Computed values

compound; system; theory; remark; length of the new H-N bond in the product [Å]
clean TiN(100); "reaction C5H13O2Si* + H2O → C5H14O3Si + H* at a full inhibitor layer of trimethoxy(propyl)silane (bound by Si(nPr)(OMe)3 → SiC5H13O2* + CH3O*; 1.7 per nm²), 1.78 nm² of surface per supercell"; r2SCAN+rVV10; other bonds change too; 1.03